Crystal & Symmetry & Theory & Remark & Lowest optical phonon frequency at Γ (imaginary shown as negative) [cm⁻¹] \\
\hline
LiHg2TlS4 & I-42m & SevenNet-0+D3(BJ) (machine-learned potential) & - & 23.29 \\
HfZrTa$_{6}$Ge$_{4}$ & Amm2 & DFT (PBEsol) & - & -45.97 \\
CoAl$_{5}$ & P4/mmm & DFT (PBEsol) & - & 76.11 \\
Mn$_{2}$Fe$_{3}$Co$_{2}$ & I4mm & MEAM (force field) & - & 72.19 \\
MnNi$_{5}$ & Cmmm & MEAM (force field) & - & 181.3 \\
NiAgCu2In2 & P3m1 & DFT (PBEsol) & - & 54.59 \\
V$_{4}$AuAlGe$_{2}$ & P-6m2 & MACE-MPA-0 (machine-learned potential) & - & 37.08 \\
CdCoC$_{4}$N$_{4}$Se$_{4}$ & I-4 & MACE-MPA-0 (machine-learned potential) & doubtful: it relaxed to a cell whose proportions differ from the given one's by over 8% & 25.06 \\
Zn$_{3}$STe$_{2}$ & C222 & MACE-MPA-0 (machine-learned potential) & - & 47.77 \\
MnRhNiAl & Pmmm & DFT-LDA & - & 167.9 \\
Ba2TiGeO6 & P4/mmm & SevenNet-0 (machine-learned potential) & - & -241.8 \\
Cu4NiSn & C2 & MACE-MPA-0 (machine-learned potential) & - & 78.71 \\
RbNa$_{2}$Bi & Cmcm & MACE-MPA-0 (machine-learned potential) & - & 22.48 \\
Ga2B2As3Sb & P3m1 & DFT (PBEsol) & - & 36.86 \\
Y$_{4}$PtTe$_{3}$ & Cmmm & SevenNet-l3i5 (machine-learned potential) & - & 48.07 \\
Cu3Se2 & R32 & SevenNet-l3i5 (machine-learned potential) & - & 92.60 \\